Computed values

compound  symmetry  system  functional  remark  length of the most stretched W–Si bond at 10% biaxial strain [Å]  length of the most stretched W–Si bond at 11.4% biaxial strain [Å]  length of the most stretched W–Si bond at 12% biaxial strain [Å]  length of the most stretched W–Si bond at 13% biaxial strain [Å]  length of the most stretched W–Si bond at 14% biaxial strain [Å]
WSi2  I4/mmm  C11b structure, in biaxial tension in (100), equal strains in the plane, free along its normal  r2SCAN meta-GGA  past the first instability in r2SCAN  2.929  2.985  3.009  3.054  3.106